DFT results

SrNi2O4 (space group P21/m) was studied in r²SCAN+U, where its calculated band gap equals 0.78 eV.